When a freestanding (01-12)-oriented α-Al2O3 (corundum structure, R-3c) film 8 cation layers thick (indexed on a 4.8 × 4.8 × 13.0 Å cell, 2×2 cell, bare, doped with 1 Y for Al per 97 Å² cell, dopants in the second cation layer) is calculated with PBEsol on r2SCAN+rVV10 geometries (remark: the same calculation in r2SCAN+rVV10 missed its lab check), the Y seg. energy vs. mid-slab position (favourable when negative) is -0.656 eV per Y.

We ran r2SCAN on r2SCAN+rVV10 geometries on an unsupported 6-cation-layer HfO2 (-111) slab cleaved from the monoclinic P21/c phase (bare, doped with 1 Y for Hf and 1 interstitial H per 44 Å² cell, dopants in the second cation layer) (remark: the same calculation in r2SCAN+rVV10 missed its lab check) and found that its Y seg. energy vs. mid-slab position (favourable when negative) is 0.030 eV per Y.